DFT results

[harmonic transition-state theory on rev-vdW-DF2] CHNH* dissociation to HCN* + H* over Si-terminated HfSi(210) (lattice constants b < c < a) (remark: this method missed its lab check on barriers): log10 of the forward rate constant in s⁻¹ at 200 °C = 1.3, log10 of the forward rate constant in s⁻¹ at 300 °C = 3.5, log10 of the forward rate constant in s⁻¹ at 400 °C = 5.0, log10 of the backward rate constant in site⁻¹ s⁻¹ at 300 °C and unit coverages = 4.0
[HISS] baddeleyite-type hafnium dioxide, substitutional Hg on the Hf site (Hg_{Hf}), net spin 1 μB at charge +1 and 0 μB at charge 0 (remark: the host also self-traps holes; such values missed their lab check): photon energy of vertical emission on hole capture at charge 0, if radiative = 0.48 eV, E_opt (vertical), hole photoionization to the valence band from charge +1 = 2.90 eV
[r2SCAN meta-GGA] S-decorated interface (8.2 S/nm²) between two Si-terminated fluorite CoSi2(111) crystals, listed from the bottom up, close-packed rows parallel, the two leads aligned (remark: this method missed its lab check; an idealized interface): work of separation W_sep at the weakest plane = 0.98 J m⁻²
[scalar-relativistic LDA] two-atom system of uncharged Ga and Ag in free space, lowest electronic state found, relative to the separate atoms (remark: not checked against measurements): pair interaction energy at an interatomic distance of 0.3 Å = 9045.8 eV, pair interaction energy at an interatomic distance of 0.35 Å = 6044.2 eV, pair interaction energy at an interatomic distance of 0.4 Å = 4214.7 eV, pair interaction energy at an interatomic distance of 0.45 Å = 3041.5 eV, pair interaction energy at an interatomic distance of 0.5 Å = 2171.3 eV, pair interaction energy at an interatomic distance of 0.6 Å = 1148.4 eV
[r2SCAN meta-GGA] amorphous In-Ga-Zn-O (In:Ga:Zn = 1:1:4), In atom (with a share of the trapped electrons; neighbours O at 2.17, 2.19, 2.20 and 2.42 Å; nearest metal Ga at 3.16 Å; 1.92 Å from the defect) at an O vacancy (charge 0; the missing O was bonded to 1 In, 1 Ga and 1 Zn; nearest metals In at 1.9 Å, Zn at 2.0 Å, Ga at 2.0 Å, Zn at 3.2 Å and Zn at 3.3 Å) (remark: not checked against measurements; a learned potential made the glass; it may ionize in a larger cell; with the core hole its sign may differ): initial-state In 1s core-level binding energy shift relative to the In average in the defect-free film = 0.13 eV, defect-induced initial-state shift in the In 1s binding energy of the same atom = 0.10 eV
[rev-vdW-DF2] Ru_Ti in Ti(0001) (site depth 2.2 Å) (remark: magnetic, but relaxed without spin; run without spin, though it may be magnetic; a whole plane shifted sideways, so it may depend on the slab's size): vertical offset of Ru above the highest atoms of the clean substrate = -2.33 angstrom, Ru displacement from the ideal lattice site = 0.47 angstrom, Ru–Ti nearest-neighbour distance = 2.48 angstrom, QTAIM charge of Ru = -2.15 e, greatest distance moved by a host atom = 0.57 angstrom
[harmonic transition-state theory on r2SCAN+rVV10//rev-vdW-DF2] the reaction BH3* + Cl* → BH2* + HCl* on Cu(111) (remark: the same calculation in rev-vdW-DF2 missed its lab check on barriers): log10 of the site-normalized forward rate constant in s⁻¹ at unit coverages, 200 °C = -5.7, log10 of the site-normalized forward rate constant in s⁻¹ at unit coverages, 300 °C = -2.3, log10 of the site-normalized forward rate constant in s⁻¹ at unit coverages, 400 °C = 0.1, log10 of the backward rate constant in site⁻¹ s⁻¹ at 300 °C and unit coverages = 12.0
[ωB97M-V/SMD//B3LYP-D4 with no outer waters] [Pd(C5H7O2)(H2O)2]⁺ dissolved in water, square planar, singlet, ligand bound by 2 carbonyl O; ligand, in any protonation state: acetylacetonate (remark: a structure keeps a stray imaginary mode): Wiberg bond order from Pd to the ligand's carbonyl O = 0.43, Wiberg index of the palladium–water bond = 0.26